{"formula": "Ti₂NiPt", "sg": "No. 25", "case": "at 2 GPa", "xc": "HSE03+SOC", "volume [Å³ per atom]": 14.3}
{"formula": "Tl₄CdHgSi₂Se₈", "sg": "No. 111", "xc": "DFT-r2SCAN", "volume [Å³ per atom]": 27.7}